DFT (PBEsol) run on NbPd, (100)-oriented film, thickness ≈ 9 Å, indices referred to the ordered cell, V substituted for the outermost Nb finished: mean distance to the nearest neighbour = 2.575 Å, height between the outermost atoms = 6.601 Å, distance from a replaced site to the nearest atom of the rest of the film = 2.553 Å
DFT (r2SCAN) run on ZrNi₂Al₅ (100) surface (I4/mmm), 4.0-Å-thick slab finished: mean distance to the nearest neighbour = 2.463 Å, distance between the film's outermost nuclei = 2.177 Å, shortest distance between two atoms = 2.351 Å
DFT (r2SCAN) run on Pd₆AuSb₂ (010) surface (C2/m), 6.2-Å-thick slab finished: mean distance to the nearest neighbour = 2.717 Å, distance between the film's outermost nuclei = 4.559 Å, shortest distance between two atoms = 2.691 Å
DFT (r2SCAN) run on Ru₂Ir (10-10) surface (P-3m1), 9.4-Å-thick slab finished: mean distance to the nearest neighbour = 2.612 Å, distance between the film's outermost nuclei = 7.594 Å, shortest distance between two atoms = 2.581 Å
r2SCAN+D3(BJ) run on ZrSnS₂Te₂ (Pm), two-dimensional crystal, thickness of 5 layers finished: mean distance to the nearest neighbour = 2.661 Å, height between the outermost atoms = 29.15 Å, mean spacing of the layers = 6.471 Å
DFT (r2SCAN) run on BaRh₂Sb (10-10) surface (R-3m), 3.9-Å-thick slab finished: mean distance to the nearest neighbour = 2.717 Å, distance between the film's outermost nuclei = 4.069 Å, shortest distance between two atoms = 2.535 Å
DFT (r2SCAN) run on PtPdTe₄ (110) surface (C2/m), 11.9-Å-thick slab finished: mean distance to the nearest neighbour = 2.624 Å, distance between the film's outermost nuclei = 11.50 Å, shortest distance between two atoms = 2.562 Å
DFT (r2SCAN) run on BaMnIrAs₂ (100) surface (I-4m2), 5.9-Å-thick slab (remark: not the ground state) finished: mean distance to the nearest neighbour = 2.599 Å, distance between the film's outermost nuclei = 4.905 Å, shortest distance between two atoms = 2.351 Å
DFT (r2SCAN) run on Ti₂NAs (11-20) surface (R3m), 6.3-Å-thick slab finished: mean distance to the nearest neighbour = 2.109 Å, distance between the film's outermost nuclei = 5.723 Å, shortest distance between two atoms = 1.939 Å
DFT (r2SCAN) run on Mg2GeSi2O8 (C2/m), (001) surface, 15.2 Å film finished: mean distance to the nearest neighbour = 1.708 Å, distance between the film's outermost nuclei = 14.49 Å, shortest distance between two atoms = 1.562 Å
DFT (r2SCAN) run on TaAsTe (Immm), (100) surface, 7.1 Å film finished: mean distance to the nearest neighbour = 2.646 Å, distance between the film's outermost nuclei = 6.177 Å, shortest distance between two atoms = 2.358 Å
DFT (r2SCAN) run on Sc₄BBr₃Cl₂ (010) surface (C2/m), 3.6-Å-thick slab finished: mean distance to the nearest neighbour = 2.433 Å, distance between the film's outermost nuclei = 3.724 Å, shortest distance between two atoms = 2.218 Å
DFT (r2SCAN) run on Sc₆RuP₂ (10-10) surface (P-62m), 12.4-Å-thick slab finished: mean distance to the nearest neighbour = 2.688 Å, distance between the film's outermost nuclei = 10.88 Å, shortest distance between two atoms = 2.600 Å
hybrid DFT (HSE06) run on Ca2MgWO6 (P21/c), (010) surface, 5.6 Å film finished: mean distance to the nearest neighbour = 1.913 Å, distance between the film's outermost nuclei = 5.051 Å, shortest distance between two atoms = 1.795 Å
hybrid DFT (HSE06) run on tin(II) selenide (110) surface (I4/m), 12.1-Å-thick slab finished: mean distance to the nearest neighbour = 2.709 Å, distance between the film's outermost nuclei = 11.74 Å, shortest distance between two atoms = 2.703 Å
hybrid DFT (HSE06) run on Cd₂Zn₃S₂Te₃ (11-20) surface (R3m), 4.2-Å-thick slab finished: mean distance to the nearest neighbour = 2.464 Å, distance between the film's outermost nuclei = 3.071 Å, shortest distance between two atoms = 2.264 Å